{"formula": "MgCdF4", "sg": "Cmmm", "case": "+3% biaxial strain in the (010) plane", "xc": "DFT-LDA", "calculated smallest direct gap [eV]": 4.116}
{"formula": "tetragonal CsCr4O8", "sg": "I4/m", "xc": "PBE+U", "formation energy per atom [eV atom⁻¹]": -2.10}